First-principles data

Q: What does LAK + Landauer transport give for the Σ39 (752)[-111] symmetric tilt grain boundary in CsCl-type RhAl (remark: the same calculation in r2SCAN missed its lab check on pure metals' clean boundaries)?
A: The areal resistance is 5.26 fΩ m², the 1 − T̄ (T̄ = mean electron transmission probability) is 68.2 % and the areal Landauer conductance is 0.1298 ×10¹⁵ S/m².

Task: estimate the PBE0-D3(BJ) result for the gas-phase reaction Hf(MeCp)(OiPr)3 → Hf(MeCp)H(OiPr)2 + Me2CO.
Answer: size of the imaginary frequency along the reaction coordinate at the transition state 90 cm⁻¹, d_TS(C-H), breaking bond 2.161 Å, d_TS(Hf-O), breaking bond 2.434 Å and transition-state Hf-H bond length (bond being formed) 1.885 Å

Task: estimate the DFT-HSE06 result for F interstitial in amorphous InGaZnO4 (fluoride site in the -1 state, cation–F distances 1.96 Å (Zn), 2.11 Å (In), 2.38 Å (Zn), E_F at the CB edge, vs. ½F2) (remark: a learned potential made the glass; not checked against measurements; one site in one model).
Answer: ΔE_f (charge -1) -2.96 eV

Q: What does optB88-vdW//rev-vdW-DF2 give for the surface step BH3* + Cl* → BH2* + HCl* on the (110) face of molybdenum (remark: not checked against measurements)?
A: The reaction energy relative to isolated adsorbed species, without coadsorbate interactions is 2.30 eV.

Q: What does r²SCAN+rVV10 give for the etch step (*O)Si(OH)3 + H2O(g) + H2O(g) → *OH + H2O(g) + Si(OH)4(g) (H2O breaking the last Si-O back bond, with a second H2O as the proton's relay; once the site has reacted with 2 H2O) on hydroxylated α-cristobalite SiO2(101) with 4.9 single silanols per nm² (1.63 nm² supercell) (remark: the saddle covers only a later part of the step)?
A: The zero-point vibrational energy correction to the barrier from the adsorbed state is -0.05 eV and the ZPE correction to E_TS (referenced to separated reactants) is 0.19 eV.

Q: What does ωB97M-V/C-PCM//B3LYP-D4 give for aqueous-phase scission of the silicon–tin bond in SiF3-SnH3 (a molecular model for SiGeSn) by HF (associative attack at 1 molar etchant, with 3 more water molecules included explicitly) (remark: this method missed its lab check)?
A: The Gibbs free energy barrier at 25 °C (largest rise from the reactants or any preceding minimum) is 66.5 kJ mol⁻¹ and the per-bond log10 TST rate (rate in s⁻¹) for 1 M etchant at T = 25 °C is 1.1.

Q: What does RPBE on r²SCAN geometries give for Ru migration by the interstitial mechanism in W [Pm-3n] (remark: the same calculation in r2SCAN missed its lab check)?
A: The highest transition-state energy, with the substitutional dopant as the zero of energy is 7.08 eV.

Q: What does BEEF-vdW on rev-vdW-DF2 geometries give for an ordered monolayer of the thiol C7H8S (R-SH → RS* + ½ H2, R = benzyl) on bare Ru(0001) (3.17 molecules per nm², 1 per cell) (remark: this kind of calculation missed its lab check; such changes were mostly too negative)?
A: The WF shift vs. uncoated substrate is -1.62 eV.

Q: What does PBE0-D3(BJ)//ωB97X-D3(BJ) give for gas-phase ligand exchange between SiH(CH3)3 and SiH2Cl2 to form SiHCl(CH3)2 and SiH2ClCH3 (remark: not checked against measurements)?
A: The singlet TS enthalpy relative to isolated reactants (T = 298 K) is 209.5 kJ mol⁻¹.

Q: What does LAK on r²SCAN geometries give for InGaZnO4 (R3m) with Ti on 11.1% of the Zn sites (1.4×10²¹ cm⁻³) (crystal with Ga and Zn in separate layers, periodic array of neutral dopants, at the undoped r2SCAN lattice, no spin-orbit coupling) (remark: not checked against measurements)?
A: The Ti-projected weight of the conduction-band edge is 0.6 % and the E_c(minority spin) − E_c(majority spin) is 0.008 eV.

Q: What does PBE0-D3(BJ) give for the gas-phase reaction GeMe3(hfac) → GeMe3 + hfac (hfac: hexafluoroacetylacetonato) (remark: not checked against measurements)?
A: The BDE at 298 K is 358.5 kJ mol⁻¹ and the ΔS(298 K, 1 bar) for the reaction is 198 J/(mol K).

Task: estimate the PBEsol ΔSCF on r²SCAN geometries result for Bi on Si's site next to N on Si's site in diamond cubic Si [Fd-3m] (charge 0, atom: Bi with 3 Si at 2.63 Å and 1 N at 2.97 Å, part of the defect) (remark: such values missed their lab check, which had only other elements; one k-point can split like atoms by about 0.3 eV; the frozen core may make Bi's shifts too large).
Answer: Bi 4f core-level binding energy shift relative to substitutional Bi on the Si site in charge state +1 -0.91 eV